First-principles data

SOGGA11 run on monoclinic Cu2CdSiS3Se [Cm], As_S (site 1 of 2), 1/12 substitution finished: calculated widest DOS gap near the Fermi level EF = 0.654 eV, calculated HOMO-LUMO gap = 0.000 eV